Simulation summary

crystal	space group	case	method	result
TaMoC2	P6_3/mmc, No. 194	same cell size and shape as MoVC2	HSE06	near-Fermi-level density of states (DOS, window half-width ≈ 0.2 eV) 0.352 states/eV per atom
SrMgAgAl2	Imm2	-	MS0	near-Fermi-level density of states (DOS, window half-width ≈ 0.2 eV) 0.455 states/eV per atom
Sn4S5	I4/m, No. 87	-1.2% biaxial strain parallel to (110)	r2SCAN+D3(BJ)	near-Fermi-level density of states (DOS, window half-width ≈ 0.2 eV) 0.364 states/eV per atom; strain energy Es 2.357 meV per atom; average in-plane stress (tensile positive) -1.336 GPa
AlBNP	Pmm2, No. 25	uniaxial strain ∥ [001]: +2.4%, transverse dimensions constant	r2SCAN	near-Fermi-level density of states (DOS, window half-width ≈ 0.2 eV) 0.168 states/eV per atom; average Fermi velocity 8.287 10⁵ m/s; direction-averaged ωp 5.551 eV; ρ0λ averaged over transport directions 14.97 10⁻¹⁶ Ω m²; strain energy Es 5.582 meV per atom; uniaxial stress (+ tensile, − compressive) 6.438 GPa
ScZrNi2	Amm2	-	vdW-DF-cx	near-Fermi-level density of states (DOS, window half-width ≈ 0.2 eV) 0.722 states/eV per atom; average Fermi velocity 3.176 10⁵ m/s
Ti2WNi	Fm-3m	+1.5% uniaxial strain along [001]	r2SCAN	near-Fermi-level density of states (DOS, window half-width ≈ 0.2 eV) 0.449 states/eV per atom; average Fermi velocity 3.186 10⁵ m/s; strain energy Es 2.275 meV per atom; uniaxial stress (+ tensile, − compressive) 3.320 GPa
SrZrAu2	P4/mmm	on the lattice of SrZrPt2	r2SCAN	near-Fermi-level density of states (DOS, window half-width ≈ 0.2 eV) 0.840 states/eV per atom; average Fermi velocity 3.828 10⁵ m/s; direction-averaged ωp 4.635 eV; intraband plasma frequency ωp (E ∥ ab) 5.367 eV; free-carrier plasma energy in the c direction 2.615 eV; ρ0λ averaged over transport directions 11.50 10⁻¹⁶ Ω m²
ZnSb	P-1, No. 2	-	r2SCAN	near-Fermi-level density of states (DOS, window half-width ≈ 0.2 eV) 0.077 states/eV per atom
WMoIrCo	Pmmm	+1.2% biaxial strain in the (001) plane	r2SCAN	near-Fermi-level density of states (DOS, window half-width ≈ 0.2 eV) 0.498 states/eV per atom; average Fermi velocity 6.254 10⁵ m/s; strain energy Es 6.695 meV per atom; average in-plane stress (tensile positive) 6.430 GPa
Bi4GaIn3	I-42m, No. 121	same cell size and shape as In3GaSb4	HSE06	near-Fermi-level density of states (DOS, window half-width ≈ 0.2 eV) 0.013 states/eV per atom
TaYSb	P4/nmm, No. 129	-	optB88-vdW	near-Fermi-level density of states (DOS, window half-width ≈ 0.2 eV) 0.534 states/eV per atom
AgPdMg2	Fm-3m, No. 225	-	r2SCAN+rVV10	near-Fermi-level density of states (DOS, window half-width ≈ 0.2 eV) 0.311 states/eV per atom; average Fermi velocity 11.64 10⁵ m/s; direction-averaged ωp 8.338 eV; ρ0λ averaged over transport directions 8.548 10⁻¹⁶ Ω m²